Simulation summary

According to LAK on r2SCAN geometries, an O atom (bonded to 2 In and 1 Ga; 3.05 Å from the defect) at an O vacancy holding one H (charge -1; as H on metal; the missing O was bonded to 1 In and 2 Ga; nearest metals Ga at 1.7 Å, In at 1.8 Å, Ga at 2.2 Å, Ga at 3.2 Å and Ga at 3.3 Å) in a-InGaO (In:Ga = 1:5) (remark: such values missed their lab check; a learned potential made the glass; metals trap two of the electrons, and in HSE06 such forms are almost never as stable as charge +1) has a C_Q (e²qQ/h) of ¹⁷O of 4.46 MHz.

At the PBEsol level, the (7 7 -1) surface of Ir [Fm-3m] (unreconstructed, vicinal to (110)) (remark: not checked against measurements) shows an E$_{vac}$ − E$_F$ of 5.09 eV.

According to r2SCAN, a free-standing 1.95 nm thick (100) film of TiSi [Pnma] (24 atomic layers, both faces Ti-terminated and cut 0.86 Å above the next Si layer, 300 K, current along [010]) (remark: not checked against measurements; very sensitive to the Fermi level) has a ballistic conductance per width G/W at -0.2 eV relative to the Fermi level of 8.47 G₀/nm, a ballistic conductance per width G/W at -0.1 eV relative to the Fermi level of 6.76 G₀/nm, a ballistic conductance per width G/W at +0.1 eV relative to the Fermi level of 5.97 G₀/nm and a ballistic conductance per width G/W at +0.2 eV relative to the Fermi level of 5.41 G₀/nm.

At the harmonic transition-state theory on optB88-vdW//rev-vdW-DF2 level, the reaction Al(N(CH3)2)3* → Al(N(CH3)2)2* + N(CH3)2* on Al-terminated θ-CuAl2(001) precovered with 2.2 dmap per nm² (1.83 nm² cell, dmap: 1-dimethylamino-2-propoxide) (remark: the same calculation in rev-vdW-DF2 missed its lab check on clean surfaces' barriers; the surface itself rearranges; the layer rearranges into a higher form than its reference, and a lower one may exist; any barrier to entering the layer is left out; may be too fast, as any rise to the separated fragments isn't counted) shows a log10(s$_r$) at 300 °C, with s$_r$ the reactive sticking coefficient without blocking by the layer of -4.4.

According to r2SCAN, substitutional S complexed with substitutional Sb in Ge (ground-state configuration in each charge state) has a relaxation volume for q = +1, E$_F$ at the VBM of 13.2 Å³, a ΔV$_{rel}$ (q = +1, E$_F$ = E$_C$) of 20.6 Å³, a rate of change of the formation energy with equibiaxial tensile strain in (001), charge +1, Fermi level at the top of the valence band of -77 meV/%, a lowest slope of formation energy vs. tensile strain among defect orientations, uniaxial stress along [110], charge +1, Fermi level at the valence band maximum of -77 meV/% and a maximum strain derivative of the defect formation energy over orientations, uniaxial tension along [110], charge state +1, Fermi level at the VBM of 2 meV/%.

At the LAK on r2SCAN geometries level, an In atom (bonded to 5 O; 3.92 Å from the defect) at an O vacancy (charge 0; the missing O was bonded to 1 In and 2 Ga; nearest metals Ga at 1.1 Å, Ga at 1.7 Å, In at 2.6 Å, In at 3.0 Å and Zn at 3.3 Å) in a-InGaZnO (In:Ga:Zn = 2:1:1) (remark: such values missed their lab check, which had only other elements; a learned potential made the glass) shows a QCC C_Q for In-115 of -76 MHz.

According to a mean-field microkinetic model on RPBE//rev-vdW-DF2 (worse than guessing on published processes), thermal ALD of MoSi$_2$ films on a (10$\bar{1}$1)-oriented, Si-terminated hexagonal MoSi$_2$ substrate by successive exposures to MoI$_4$ and Si$_2$H$_6$ (doses: 10 Pa for 2 s then 100 Pa for 10 s, with 5 s purges) (remark: this model missed its lab check; growth from the precursor alone may be false; saturation is unsure, as dense layers rebuild the surface; no growth of MoSi2; that may be false, as this functional puts deposition too far uphill; not yet steady) has a net GPC (Mo, 100 °C) of 0.026 atoms/nm² and a net GPC (Si, 100 °C) of 0.010 atoms/nm².

According to r2SCAN on HSE06 geometries, Ag replacing Zn complexed with N replacing O in ZnO (charge +1, spin 1/2, about Cs symmetry, nucleus: Zn with 4 O at 1.92 to 2.10 Å, 2.83 Å from the atom with the most spin, mean of 2 alike) (remark: this charge is never the stable one; the ground state is unsure) has a C$_Q$(⁶⁷Zn) of 37.1 MHz and a Voronoi spin population of the atom of 0.015 electrons.